[GGA-PBEsol] Ir_1 on clean AlN(10-10) (remark: the same calculation in r2SCAN+rVV10 missed its lab check on barriers; assumes that the spin changes freely along the path): hopping diffusion barrier in the easiest direction = 0.559 eV, hopping diffusion barrier in the second easiest direction = 1.846 eV
[ωB97X-D3(BJ)] gaseous MnMe(CO)3, name: tricarbonyl(methyl)manganese (remark: a ground state's spin is unsure): zero-point energy = 1.635 eV